- AlZnSn (space group P6₃mc, No. 186): DFT (LDA) density of states within about 0.2 eV of the Fermi energy 0.329 states/eV per atom
- SrYAu2Cu2 (space group P-3m1): WC density of states within about 0.2 eV of the Fermi energy 0.592 states/eV per atom
- Y2PdAg (space group P4/mmm), +2% biaxial strain in the (110) plane: DFT-r2SCAN density of states within about 0.2 eV of the Fermi energy 0.723 states/eV per atom, mean in-plane stress σ_∥ (positive = tensile) 2.109 GPa
- CdSn3Se4 (space group P4/mmm), +1.5% shear strain between [100] and [001]: DFT (LDA) density of states within about 0.2 eV of the Fermi energy 0.119 states/eV per atom
- TiMo₂Se₆ (space group P3m1, No. 156), biaxially strained by -0.5% in the (0001) plane: GFN1-xTB (tight binding) (remark: doubtful: it relaxed to a cell whose proportions differ from the given one's by over 8%) density of states within about 0.2 eV of the Fermi energy 0.488 states/eV per atom, strain energy 0.327 meV atom⁻¹, mean in-plane stress σ_∥ (positive = tensile) -0.699 GPa
- CuGeP2 (space group I-42d), +1% biaxial strain in the (001) plane: DFT-PBEsol density of states within about 0.2 eV of the Fermi energy 0.488 states/eV per atom, strain energy 1.050 meV atom⁻¹, mean in-plane stress σ_∥ (positive = tensile) 0.957 GPa
- Au2HgSnSeTe3 (space group Cm): DFT-r2SCAN (remark: doubtful: this method may have relaxed the cell to another structure than the given one) density of states within about 0.2 eV of the Fermi energy 0.043 states/eV per atom
- MgHg3O4 (space group Pmmm): DFT (LDA) density of states within about 0.2 eV of the Fermi energy 0.194 states/eV per atom
- La₃CoSn (space group Pm-3m, No. 221), biaxially strained by -0.8% in the (111) plane: DFT (LDA) density of states within about 0.2 eV of the Fermi energy 0.756 states/eV per atom, strain energy 1.324 meV atom⁻¹, mean in-plane stress σ_∥ (positive = tensile) -0.939 GPa
- TaMoSi2As2 (space group P4mm): DFT-r2SCAN density of states within about 0.2 eV of the Fermi energy 0.335 states/eV per atom, Drude ħω_p (rms average over x, y and z) 3.364 eV, in-plane Drude plasma frequency 3.505 eV, c-axis Drude plasma frequency 3.061 eV, direction-averaged ρλ 21.47 10⁻¹⁶ Ω m², basal-plane ρλ 18.98 10⁻¹⁶ Ω m²
- Nb₄CN₃ (space group Pm, No. 6): rVV10 density of states within about 0.2 eV of the Fermi energy 0.487 states/eV per atom
- Y₃Ni₂CuAl₃ (space group P-62m, No. 189): DFT-r2SCAN density of states within about 0.2 eV of the Fermi energy 0.640 states/eV per atom
- 1T-palladium diselenide, uniaxial [0001] strain of -2%: DFT (LDA) density of states within about 0.2 eV of the Fermi energy 0.409 states/eV per atom, ⟨v_F⟩ 5.883 10⁵ m/s, strain energy 1.632 meV atom⁻¹, uniaxial stress σ (positive in tension) -1.404 GPa
- Cu₂InAuSn₂ (space group P-4m2, No. 115): DFT-r2SCAN density of states within about 0.2 eV of the Fermi energy 0.342 states/eV per atom
- IrNiCuAl₃ (space group P4mm, No. 99): HSE12 density of states within about 0.2 eV of the Fermi energy 0.125 states/eV per atom, G_VRH 106.0 GPa, Young's modulus (Voigt–Reuss–Hill average) 265.5 GPa, elastic constant C11 300.1 GPa, elastic constant C12 129.4 GPa, elastic constant C13 125.6 GPa
- ScTiCu₄In₂ (space group P4/mmm, No. 123): HSEsol density of states within about 0.2 eV of the Fermi energy 0.231 states/eV per atom